First-principles data

With LDA, we obtain for Zr2VS2Se4 (space group No. 156) a volume of 20.8 Å³/atom.